PBEsol on HSE06 geometries run on 4H-SiC (P63mc), Cl on C's site next to Ga on Si's site, 4H polytype, charge +1, spin 1/2, on the hexagonal site of C and the hexagonal site of Si, about Cs symmetry, nucleus: Si with 4 C at 1.89 to 1.91 Å and 1 Si at 2.63 Å, 2.63 Å from the atom with the most spin finished: ∫(ρ↑ − ρ↓) dV over the atom's Voronoi cell = 0.044 electrons
HSE06 hybrid DFT run on Si-I, substitutional sulfur next to substitutional sulfur (S_Si–S_Si), charge +1, spin 1/2, about D3d symmetry, nucleus: Si with 4 Si at 2.35 to 2.36 Å, 4.47 Å from the atom with the most spin, mean of 6 alike (remark: probably depends on the cell's size; sensitive to the k-mesh) finished: ∫(ρ↑ − ρ↓) dV over the atom's Voronoi cell = 0.002 electrons, PAW-sphere s spin population of the atom = 0.001 electrons
DD-PBE0 on HSE06 geometries run on monoclinic HfO2 (P21/c), Si on Hf's site next to Si on Hf's site, charge +1, spin 1/2, about C1 symmetry, nucleus: Hf with 7 O at 2.03 to 2.27 Å, 3.39 Å from the atom with the most spin finished: ∫(ρ↑ − ρ↓) dV over the atom's Voronoi cell = -0.001 electrons
r2SCAN on HSE06 geometries run on α-Al₂O₃, carbon atom occupying an oxygen lattice site next to a gallium atom occupying an aluminum lattice site (C_O–Ga_Al), charge +1, spin 1/2, about C1 symmetry, nucleus: C with 1 O at 1.52 Å, 2 Al at 1.94 to 2.04 Å and 1 Ga at 2.01 Å, part of the defect and with the most spin (remark: this charge is never the stable one) finished: ∫(ρ↑ − ρ↓) dV over the atom's Voronoi cell = 0.658 electrons
r2SCAN on HSE06 geometries run on ordered Hf₀.₅Zr₀.₅O₂ (Pc), carbon atom occupying an oxygen lattice site next to a carbon atom occupying an oxygen lattice site (C_O–C_O), polar orthorhombic phase, Hf and Zr in alternate (001) planes, charge +1, spin 1/2, on the O site with 2 Hf and 2 Zr at a mean 2.19 Å and the O site with 2 Hf and 2 Zr at a mean 2.19 Å, about C1 symmetry, nucleus: Hf with 6 O at 2.03 to 2.26 Å and 1 C at 2.43 Å, 2.43 Å from the atom with the most spin (remark: this charge is never the stable one) finished: ∫(ρ↑ − ρ↓) dV over the atom's Voronoi cell = 0.006 electrons